{"formula": "hydroxylated monoclinic ZrO2(-111), with 4.5 bridging OH per nm²", "case": "surface Zr atom (bonded to 6 O, and to O of the adsorbate; 1.5 Å below the adsorbate-free surface's top heavy atom) beside the adsorbed product of the step O-Zr(NEtMe)3* + H2O → O-Zr(NEtMe)2(OH)* + HNEtMe (earlier: Zr(NEtMe)4 binds at O-H and loses NEtMe as HNEtMe), coverage 0.75 per nm²", "xc": "r²SCAN ΔSCF on r²SCAN+rVV10 geometries", "remark": "its lab check passed, but had no case like this; its calibration, in a metal, may not carry over; the product may have lower forms; less sure for a transition metal in a compound", "zirconium 3d5/2 ionisation energy referred to the adsorbate-free surface's vacuum level after calibration against a single measured line [eV]": 186.11}
{"formula": "α-cristobalite SiO2(101) surface with 4.9 single silanol groups per nm²", "case": "Zr atom (in C9H24N3Zr; bonded to 3 N, and to 2 O of the surface) of the adsorbed product of the step O-H* + Zr(NEtMe)4 → O-Zr(NEtMe)3* + HNEtMe, surface coverage 0.61 nm⁻²", "xc": "HSE06 ΔSCF on r²SCAN+rVV10 geometries", "remark": "its lab check passed, but had no case like this; its calibration, in a metal, may not carry over; the product may have lower forms; less sure for a transition metal in a compound", "zirconium 3d5/2 ionisation energy referred to the adsorbate-free surface's vacuum level after calibration against a single measured line [eV]": 186.05}